formula & symmetry & theory & formation energy per atom [eV per atom] \\
\hline
CaLaPt2Si4 & Amm2 & PET-OMat-S (machine-learned potential) & -0.92 \\
Ti$_2$Au$_2$AlIn & P-4m2, #115 & r2SCAN & -0.45 \\